Computed values

## reaction AlH2(dmap)* → AlH2* + dmap* on Al-terminated NiAl(100), dmap: 1-dimethylamino-2-propoxide
RPBE//rev-vdW-DF2 results
remark: this method puts whole depositions too far uphill
reaction energy for separately adsorbed reactants and products: 0.39 eV

## hydroxylated m-HfO2(-111) surface with 2.3 nm⁻² terminal OH, 2.3 nm⁻² bridging OH and 2.3 nm⁻² H2O, reaction O-H* + WF6 → O-WF5* + HF (first ligand exchange), lateral cell size 1.31 nm²
rev-vdW-DF2//r²SCAN+rVV10 results
remark: not checked against measurements; other bonds change too
ΔE from infinitely separated reactants to infinitely separated products: -0.88 eV

## clean iridium (111) surface, reaction Ru(EtCp)2 → C14H17Ru* + H* (dissociative adsorption), lateral cell area of 1.02 nm²
rev-vdW-DF2//r²SCAN+rVV10 results
remark: not checked against measurements; the product has a lower form
reaction energy at the most stable site found, from separated reactants to product: -0.83 eV

## reaction Si2H6* → 2 SiH3* on Ni-terminated δ-Ni2Si(100) (axes b < a < c) precovered with 13.4 Si per nm², lateral cell area: 1.05 nm²
rev-vdW-DF2 results
remark: not checked against measurements; the surface itself rearranges
reaction energy for separately adsorbed reactants and products: -1.46 eV

## reaction Al(iPr-amd)(CH3)2* → Al(CH3)2* + iPr-amd* on Al-terminated Ni2Al3(10-11), iPr-amd: N,N'-diisopropylacetamidinate
rev-vdW-DF2 results
remark: this method puts whole depositions too far uphill
reaction energy for separately adsorbed reactants and products: -0.29 eV

## clean ZnO(10-10) (wurtzite), reaction SiH3* → SiH2* + H* (further dissociation; following SiH3(NiPr2) → SiH3* + NiPr2*; the grafted Si is bonded to one O of the surface), lateral cell area of 1.34 nm²
r²SCAN+rVV10 results
remark: not checked against measurements
energy of reaction: -0.37 eV
ΔEr to the product at the lowest-energy site found: -0.55 eV

## a-Ta3N5, reaction Ta-N + CH3OH → Ta-OCH3 + H-N of one molecule with one Ta-N bond, one bond selected for low product energy, r = 1.91 Å, CN(attacked Ta) = 6 N, CN(leaving N) = 3 Ta, angles to the bond at the leaving atom 95° and 112°
r²SCAN on r²SCAN+rVV10 geometries results
remark: the same calculation in r2SCAN+rVV10 missed its lab check on reaction energies; a learned potential made the glass; other bonds change too; the search is unsure in glasses with a metal; the molecule falls apart with no barrier; the attacked bond doesn't fully break
reaction energy relative to the gas-phase molecule and the pristine glass (negative = exothermic): 0.54 eV

## HF* → F* + H* on F-precovered Ru(0001) (11.8 F atoms/nm²), lateral cell area: 1.02 nm²
optB88-vdW//rev-vdW-DF2 results
remark: not checked against measurements; an adsorbed state may be short-lived
reaction energy for separately adsorbed reactants and products: 1.18 eV

## GaAs (110) surface, otherwise clean, reaction CH3* + H* → CH4(g) (recombinative desorption) at two bonded surface atoms (Ga-CH3 and Sb-H), lateral cell area of 1.35 nm²
ωB97M-V//r²SCAN+rVV10 results
remark: not checked against measurements
reaction energy including product desorption: -0.37 eV
reaction energy to the adsorbed products, before desorption: -0.58 eV
desorption energy E_des (gaseous product): 0.21 eV

## a-Si3N4 (4.3 F nm⁻², 4.3 NH nm⁻²), etch step H(g) → H (on the site's neighbour N), with the surface's Si-N parted (the first reaction of H• near the Si-N back bond of (*N)2SiF2; once the site has reacted with 1 HF), near the site: one N that starts bonded to Si at 1.72, Si at 1.74 and Si at 1.77 Å, 1.16 nm² cell
rev-vdW-DF2//r²SCAN+rVV10 results
remark: not checked against measurements; its edge-sharing tetrahedra may be unusually reactive; one patch of a glass that a learned potential made; one site of one small amorphous model; the surface is metastable, as it has a lower form
product energy minus the sum of the isolated reactant energies: -0.39 eV

## Si(100)-2×1 surface with one OH and one H per dimer and all OH groups aligned on one side of the row, reaction O-H* + O-AlMe(OiPr)* → (O)2Al(OiPr)* + CH4 (later ligand exchange; following O-H* + AlMe2(OiPr) → O-AlMe(OiPr)* + CH4; the grafted Al is bonded to one O and one OH of the surface), lateral cell size 1.18 nm²
HSE06-D3(BJ)//r²SCAN+rVV10 with a ωB97M-V cluster correction results
remark: not checked against measurements
energy of the separated products relative to the initial state: -0.30 eV
reaction energy to the adsorbed products, before desorption: -0.44 eV
desorption energy of the gaseous byproduct: 0.14 eV

## amorphous GeSe, reaction Ge-Ge + H2O → Ge-OH + H-Ge of one molecule with one Ge-Ge bond, at one 2.59 Å bond picked for a low transition state and for a low product, with the attacked Ge bonded to 2 Se and 1 Ge, and the leaving Ge to 3 Se and 1 Ge at angles of 107°, 116° and 122° to the bond
r²SCAN+rVV10 results
remark: this method missed its lab check on reaction energies; a learned potential made the glass
reaction energy relative to the gas-phase molecule and the pristine glass (negative = exothermic): 0.12 eV